Computed values

hydroxylated α-cristobalite SiO2(101) (single silanols, 4.9 OH/nm²), band of the O-H stretch of weakly hydrogen-bonded OH bonded to Si (the higher in wavenumber of 2 such; one mode per cell) at the reacting site after the step O-SiMe3* + ZnEt2 → O-ZnEt* + SiMe3Et (earlier: SiMe3(NMe2) binds at O-H and loses NMe2 as HNMe2), slab model with a cell area of 1.6 nm² by rev-vdW-DF2 (remark: not checked against measurements; the product may have lower forms) -> absolute IR intensity A per cell (E-field perpendicular to the surface) 81 km/mol